Task: estimate the RPBE result for an interstitial carbon impurity at the (011) twin interface in C54 TiSi₂ (areal solute density 0.88 atoms/nm², lattice parameters ordered a < b < c) (remark: not checked against measurements).
Answer: segregation energy at the most favorable site relative to the corresponding bulk TiSi₂ site, negative if segregating -0.13 eV